Calculated properties

Calculations on the reaction [C5H4N]* + Mo(cht)(CO)3 → [C5H4N]Mo(cht)(CO)2* + CO (Mo(cht)(CO)3 = tricarbonyl(cycloheptatriene)molybdenum) at a full inhibitor layer of pyridine (bound by pyridine → C5H4N* + ½ H2; 4.5 per nm²), less one molecule per cell, on bare TiN(100) (1.78 nm² cell, gas at 10 Pa) with transition-state theory on r2SCAN+rVV10 (remark: not checked against measurements; a spectator ligand has slipped on or left its metal; its electronic state is in doubt; with estimated vibrations) yield a log10(A / s⁻¹) for the reaction from the adsorbed state at 250 °C of 10.8 and a log10 k_fwd (k_fwd in s⁻¹, adsorbed reactant) at 250 °C of -14.9.
Calculations on the reaction butanal → C4H7O* + H* (by C-H scission, with the H going to the surface's N) on uncovered cubic TaN(100) in a distorted form (lateral cell area: 1.54 nm²) with r2SCAN+rVV10 (remark: not checked against measurements; its electronic state is in doubt; the ideal slab's distortion is peculiar to this cell) yield an energy change of reaction from isolated reactants to adsorbed products of -1.96 eV.